{"compound": "clean GaN(10-10)", "system": "surface Ga atom (bonded to 3 N, and to O of the adsorbate; level with the adsorbate-free surface's top heavy atom) beside intact adsorbed iPrOH, θ = 1.01 nm⁻²", "method": "PBEsol ΔSCF on r2SCAN+rVV10 geometries", "remark": "its lab check passed, but had no case like this; its calibration, in a metal, may not carry over; at best metastable, as a reacted form is lower", "Ga 2p3/2 core ionization energy (relative to the vacuum level of the surface with no adsorbate, calibrated using one experimental peak) [eV]": 1121.79}
{"compound": "clean GaAs(110)", "system": "surface Ga atom (bonded to 3 As, and to O of the adsorbate; 0.4 Å below the adsorbate-free surface's top heavy atom) beside intact adsorbed RuO4, θ = 0.74 nm⁻²", "method": "PBEsol ΔSCF on r2SCAN+rVV10 geometries", "remark": "its lab check passed, but had no case like this; partly dissociated, with a bond stretched by over 18%; its calibration, in a metal, may not carry over; a bond of the surface opens", "Ga 2p3/2 core ionization energy (relative to the vacuum level of the surface with no adsorbate, calibrated using one experimental peak) [eV]": 1121.29}